{"compound": "the transition state of the gas-phase protolysis TaCl5 + CH3CH(CH3)OH → Ta(CH3CH(CH3)O)Cl4 + HCl", "system": "singlet path", "method": "ωB97X-D3(BJ)", "d(H–Cl) of the forming bond [Å]": 1.43, "BO_Mayer(H–Cl) of the forming bond": 0.67}
{"compound": "Cu(acac)2 adsorbed on Al-terminated θ-CuAl2(001) precovered with 1.1 acac per nm²", "system": "1.83 nm² cell, acac: acetylacetonate", "method": "r2SCAN+rVV10//rev-vdW-DF2", "remark": "the same calculation in rev-vdW-DF2 missed its lab check on clean surfaces; it may split as it lands", "Ead (negative = bound) [eV]": -4.87}